First-principles data

monoclinic HfO₂, Sr_Hf–Ta_Hf pair, charge -2, spin 1/2, about C1 symmetry, nucleus: O with 3 Hf at 2.06 to 2.33 Å and 1 Ta at 2.29 Å, 2.29 Å from the atom with the most spin / PBEsol on HSE06 geometries (remark: the sign means little, as η is near 1) / e²qQ/h for ¹⁷O: 1.15 MHz
alpha-Al₂O₃ in R-3c, rhombohedral, Mn_Al defect, charge +1, spin 3/2, about C3 symmetry, nucleus: O with 3 Al at 1.88 to 2.02 Å and 1 Mn at 1.92 Å, 1.92 Å from the atom with the most spin, mean of 3 alike / HSE06 hybrid DFT (remark: the sign means little, as η is near 1) / e²qQ/h for ¹⁷O: -3.44 MHz / ηQ: 0.92